{"compound": "P_Ni at the Σ3 (111)[1-10] STGB in fluorite-structured NiSi2", "system": "one solute atom per 0.88 nm²", "method": "DFT (r2SCAN)", "remark": "not checked against measurements; the solute relaxes over 1 Å off that site", "lowest segregation energy, referenced to a substitutional site in bulk NiSi2 (negative values favour segregation) [eV]": -1.87}